Computed values

formula, space group, case, functional, remark, vertical emission energy for recombination of a valence band hole with the defect in charge state -2 [eV], vertical optical transition energy for hole ionization at q = -1 [eV]
monoclinic HfO₂, "P2₁/c, #14", "C-on-O substitution, on the O site with 4 Hf neighbours at a mean 2.20 Å, net spin 1 μB at charge -1 and 0 μB at charge -2", HISS, one charge is never the lowest (negative U); the host also self-traps holes; such values missed their lab check, 2.64, 4.73